HISS predicts that monoclinic BaAgI2Br (C2, monoclinic) (remark: doubtful: it includes the strain energy of another functional's geometry) has an E_mix (ref. BaAgI3 and BaAgBr3, both C2/m) of 12.81 meV atom⁻¹. B3LYP+SOC gives HgMg3Se3Te (P3m1) (-1.2% biaxial strain in the (11-20) plane) a cell volume per atom of 29.2 Å3/atom. LAK gives tetragonal Sr2Pd (I4/mmm, tetragonal) an enthalpy of formation of -0.40 eV/atom. SevenNet-l3i5 (machine-learned potential) predicts that tetragonal Sr2RhGaN (P4/mmm, tetragonal) has a lowest zone-centre optic mode frequency (negative when imaginary) of 46.94 cm^-1. GGA-PBEsol gives triclinic TlPS2Se2 (P1, triclinic) (in the unit cell of InPS2Se2) (remark: doubtful) a static dielectric constant ε0 of 15.9. r²SCAN predicts that Ba3SrGa4Si4 (P-6m2) (-1.5% uniaxial strain along [0001]) has a lowest zone-centre optic mode frequency (negative when imaginary) of -35.77 cm^-1. HSE predicts that Y2Ag3Pt3P2 (Fmm2) has a cell volume per atom of 18.5 Å3/atom. r²SCAN gives trigonal Al3PSb2 (P3m1, trigonal) a lowest zone-centre optic mode frequency (negative when imaginary) of 50.88 cm^-1. HSE predicts that orthorhombic In3Al2P4Sb (Imm2, orthorhombic) (+0.8% strain applied along the [100] axis) has a unit cell dimension a of 4.159 Å, a cell parameter along the b axis of 4.151 Å, a unit-cell parameter c of 29.20 Å, a ρ of 4.244 g/cm^3, a ⟨dNN⟩ of 2.495 Å and a shortest center-to-vertex distance in the In coordination polyhedron of 2.552 Å. r²SCAN gives rhombohedral magnesium gallate (R3m, rhombohedral) a cell volume per atom of 10.2 Å3/atom. r2SCAN+SOC gives hexagonal BaRh3Ge2 (P6/mmm, hexagonal) (remark: doubtful: the k-mesh, or the interpolation on it, may be too coarse) a density of states within about 0.2 eV of the Fermi energy of 0.265 states/eV per atom. GGA-PBEsol predicts that MgZnGa4O8 (F-43m) has a static dielectric constant ε0 of 10.6.